Simulation summary

crystal; symmetry; case; method; remark; result
rhodium silicide; Pnma; (010) surface, axes: 5.6 × 3.1 × 6.4 Å; r²SCAN+rVV10//rev-vdW-DF2; not checked against measurements; surface energy per unit area 2.19 J m-2
free-standing (110) slab of monoclinic (P21/c) Hf₀.₅Zr₀.₅O₂ with 8 cation layers; -; Hf and Zr on alternating planes, each surface covered with 5 H₂O per 38 Å² cell; LDA on r²SCAN+rVV10 geometries; the same calculation in r2SCAN+rVV10 missed its lab check; "surface energy per unit area (mean of both faces, relative to the crystal and free H2O at 0 K) -1.49 J m-2; total-energy change on adsorption per H₂O added to the pristine slab (negative if stabilizing) -1.493 eV"
a free-standing (010) film of 6 cation layers cut from non-polar orthorhombic (Pbcn) HfO2; -; indexed on a 4.9 × 5.7 × 5.2 Å cell, bare; PBEsol on r²SCAN+rVV10 geometries; not checked against measurements; "surface energy per unit area (mean of both faces) 1.42 J m-2; energy with respect to the bulk monoclinic (P21/c) phase 509.7 meV per cation; energy of the parent bulk crystal relative to the bulk monoclinic (P21/c) phase 133.1 meV per cation; absolute difference in E_vac between the top and bottom surfaces 0.00 eV"
free-standing slab model of the anatase (I41/amd) TiO₂ (112) surface containing 6 cation layers; -; adsorbate density 1 HCl/29 Å² on each face; r²SCAN on r²SCAN+rVV10 geometries; not checked against measurements; "surface energy per unit area (mean of both faces, relative to the crystal and free HCl at 0 K) 0.36 J m-2; total-energy change on adsorption per HCl added to the pristine slab (negative if stabilizing) -1.147 eV"
Ni2Si; Pnma; (001) surface, outer planes as cut: Ni/Si/Ni/Ni at depths of 0.0/0.4/1.0/1.7 Å, axes: 5.0 × 3.7 × 7.0 Å; optB88-vdW//rev-vdW-DF2; not checked against measurements; surface energy per unit area 2.09 J m-2
free-standing (001) slab of polar orthorhombic (Pca21) ZrO₂ with 6 cation layers; -; 3 adsorbed H₂O per face in a 27 Å² cell, negative face given 1 H⁺ taken from the positive face, polar direction c; r²SCAN+rVV10; not checked against measurements; "surface energy per unit area (mean of both faces, relative to the crystal and free H2O at 0 K) -0.57 J m-2; energy above the monoclinic bulk (space group P21/c), with H₂O referenced to the free molecule at 0 K -123.9 meV per cation; energy of the parent bulk crystal relative to the bulk monoclinic (P21/c) phase 34.8 meV per cation"
copper; Fm3̄m; (3 1̄ 1)-oriented surface, stepped surface with (100) terraces, unreconstructed; LDA on rescaled PBEsol geometries; not checked against measurements; surface energy per unit area 2.09 J m-2
a free-standing (11-20) film of 10 cation layers cut from wurtzite (P63mc) ZnO; -; at -2% biaxial strain, bare; r²SCAN+rVV10; not checked against measurements; "surface energy per unit area (mean of both faces, relative to the equally strained crystal) 1.42 J m-2; energy relative to the bulk wurtzite (P63mc) phase without strain 257.7 meV per cation; energy of the equally strained crystal that it was cut from relative to the bulk wurtzite (P63mc) phase without strain 10.0 meV per cation; absolute difference in E_vac between the top and bottom surfaces 0.02 eV"
ruthenium aluminide; Pm3̄m; (5 1̄ 1)-oriented surface, unreconstructed, vicinal to Al-ended (100), second lowest-energy edge termination in PBEsol at midway chemical potentials, whose least coordinated atom is Al with 4 neighbours, with 1 more Al atom per period than the crystal and its terraces would have; RPBE on rescaled PBEsol geometries; not checked against measurements; surface energy per unit area (chemical potentials midway between the pure elements' limits) 1.69 J m-2
unsupported (100) slab of rutile SnO₂ (space group P42/mnm) containing 2 cation layers; -; unpassivated; r²SCAN+rVV10; not checked against measurements; "surface energy per unit area (mean of both faces) 1.65 J m-2; energy with the rutile-structured bulk (P42/mnm) taken as zero 1563.2 meV per cation; absolute difference in E_vac between the top and bottom surfaces 0.00 eV"